[HSE] Al2 N1 P1(11-20) slab (#160), 3.4 Å slab: electron affinity (EA) = 2.89 eV
[r²SCAN] ordered Cd0.5Zn0.5Te(11-20) slab (#156), 6.6 Å slab: electron affinity (EA) = 3.39 eV